Simulation summary

## a-Zn-Si-W-Sn-O (cation ratio Zn:Si:W:Sn = 44:30:20:6)
r2SCAN results
remark: a learned potential made the glass
static relative permittivity: 9.25

## amorphous gallium-germanium-selenium (26 at.% Ga, 40 at.% Ge and 34 at.% Se)
r2SCAN results
remark: a learned potential made the glass
static relative permittivity: 16.6

## amorphous Zn39Ge28W20Ga13 oxide
r2SCAN with HSE06's shift results
remark: a learned potential made the glass
theoretical Tauc gap energy E_T: 4.18 eV
optical constant n at 633 nm: 1.865

## a-Si-K-Na-P-O (cation ratio Si:K:Na:P = 50:30:11:9)
r2SCAN results
remark: a learned potential made the glass
static relative permittivity: 5.99

## amorphous arsenic-tellurium-sulfur (13 at.% As, 56 at.% Te and 31 at.% S)
r2SCAN with HSE06's shift results
remark: a learned potential made the glass
optical constant n at 1550 nm: 4.191

## amorphous germanium-silicon-tellurium-sulfur (5 at.% Ge, 14 at.% Si, 45 at.% Te and 36 at.% S)
r2SCAN+rVV10 results
remark: a learned potential made the glass
dens.: 3.948 g cm⁻³
tensile modulus: 15.8 GPa
mean coordination number: 2.45
average bond distance: 2.419 angstrom
energy of formation from the elements: -0.239 eV/atom

## amorphous Al-doped SiO2 (5 cation % Al)
r2SCAN with HSE06's shift results
remark: a learned potential made the glass
theoretical Tauc gap energy E_T: 7.57 eV
optical constant n at 633 nm: 1.469

## amorphous Ca68Zr20B7Mg5
r2SCAN results
remark: a learned potential made the glass
dens.: 2.214 g cm⁻³
mean coordination number: 12.0
average bond distance: 3.652 angstrom
energy of formation from the elements: 0.101 eV/atom